| formula | system | functional | remark | result |
|---|---|---|---|---|
| hydroxylated α-cristobalite SiO2(101) with 4.9 single silanols per nm² | etch step (*O)2(*S)SiF + H2O(g) → (*O)(*S)SiF(OH) + *OH (H2O breaking the Si-O back bond; S in place of one of the site's O neighbours), 1.63 nm² cell | r²SCAN+rVV10 | this method missed its lab check on barriers | activation barrier relative to the adsorbed state 1.83 eV; ETS relative to the separated reactants 1.18 eV; activation energy of the reverse reaction 0.87 eV |
| amorphous Al2O3 with 7.2 OH per nm² | reaction SiPh(OMe)3 → SiPh(OMe)2* + OMe* (SiPh(OMe)3 = trimethoxy(phenyl)silane), 2.22 nm² cell | r²SCAN+rVV10 | this method missed its lab check on barriers; one patch of a glass that a learned potential made; the slab has a lower form | activation energy from the adsorbed state 1.08 eV; apparent activation energy relative to the separated reactants -0.59 eV |
| NiAl(110) with 1.1 Br per nm² on its terrace | etch step *NiBr + *Br → NiBr2(g) (the Ni is an adatom, and takes Br from the terrace), 0.92 nm² cell | rev-vdW-DF2//r²SCAN+rVV10 | not checked against measurements | E_act 0.14 eV; energy barrier of the back reaction from the adsorbed products 0.14 eV |
| amorphous Al2SiO5 network | reaction Si-O + H2O → Si-OH + H-O of one molecule with one Si-O bond, at one 1.61 Å bond picked for a low transition state, with the attacked Si bonded to 4 O, and the leaving O to 1 Si and 1 Al at an angle of 122° to the bond | r²SCAN+rVV10 | barely checked against measurements; a learned potential made the glass; other bonds change too; probably about 0.2 eV too low, to judge by coupled cluster on molecules; the search is unsure in glasses with a metal; includes the molecule's move from another atom, where it may react more easily; the attacked bond doesn't fully break | ΔE‡ relative to the molecule's lowest minimum beside the bond 0.33 eV |